DFT results

| compound | space group | theory | result |
|---|---|---|---|
| CrPd5Ag2 | I4/mmm, No. 139 | r2SCAN | average partial charge on chromium by Bader partitioning 1.04 e; average partial charge on palladium by Bader partitioning -0.25 e; average partial charge on silver by Bader partitioning 0.11 e |
| CsRbNaBi | P-3m1, No. 164 | r2SCAN+rVV10 | average partial charge on cesium by Bader partitioning 0.61 e; average partial charge on rubidium by Bader partitioning 0.67 e; average partial charge on sodium by Bader partitioning 0.74 e; average partial charge on bismuth by Bader partitioning -2.02 e |